At the DFT-r2SCAN level, Se substituting for O (site 1 of 2) in Rh2O3(II)-type Fe2O3 (Pbcn) (1 in 24) (remark: doubtful: the run may have ended in a false, metastable or unconverged electronic or spin state) shows a lattice constant a of 7.488 Å, a lattice constant b of 5.126 Å, a lattice constant c of 5.276 Å, a mean distance from the doped site to its 4 nearest neighbours of 2.370 Å and a change in volume per atom of 1.040 %.